Calculated properties

MoAl5 in R-3c; r²SCAN+D3(BJ); electronic density of states near the Fermi level (within about 0.4 eV): 0.254 states/eV per atom
Zr2O in P312, neutral O vacancy (site 3 of 5), 36-atom cell; HISS; electronic density of states near the Fermi level (within about 0.4 eV): 0.292 states/eV per atom
Hf3ZrBi2As2 in P3m1, Si substituting for As (next to 6 Hf), 1 in 8; HSE06; electronic density of states near the Fermi level (within about 0.4 eV): 0.283 states/eV per atom
LaRh3Ga2 in P6/mmm, Hg_Ga, 5.56% Hg; r2SCAN (remark: doubtful); electronic density of states near the Fermi level (within about 0.4 eV): 0.463 states/eV per atom
Ti6ZnBi in P-6m2, neutral V_Ti (site 2 of 2), 24-atom cell; MN15-L; electronic density of states near the Fermi level (within about 0.4 eV): 1.080 states/eV per atom
Pt2Se3Te in P1; r²SCAN+D3(BJ); electronic density of states near the Fermi level (within about 0.4 eV): 0.271 states/eV per atom
Zr5TiN6 in P-3m1, neutral N vacancy (site 2 of 3), 36-atom cell; HSE06; electronic density of states near the Fermi level (within about 0.4 eV): 0.311 states/eV per atom
Hf3Zr5Au8In4 in Amm2; SOGGA11; electronic density of states near the Fermi level (within about 0.4 eV): 0.557 states/eV per atom; ΔH_mix relative to Hf2Au2In (P42/mnm) and Zr2Au2In (P42/mnm): 0.508 meV atom⁻¹
Ta4Nb2VC7 in R3m, Si_C (site 6 of 7), 14.3% Si; optB88-vdW; electronic density of states near the Fermi level (within about 0.4 eV): 0.461 states/eV per atom
TiVW4N6 in Pm, C_N (site 4 of 6), 1 in 12; PBEsol; electronic density of states near the Fermi level (within about 0.4 eV): 0.384 states/eV per atom
Y4InSe2S in I4/mmm; MS0; electronic density of states near the Fermi level (within about 0.4 eV): 0.271 states/eV per atom; ΔH_mix relative to Y4InSe3 (I4/mmm) and Y4InS3 (I4/mmm): 2.670 meV atom⁻¹
Ca2PtPd in Fm-3m, Ni_Pd, 1 in 8; HSE06; electronic density of states near the Fermi level (within about 0.4 eV): 0.232 states/eV per atom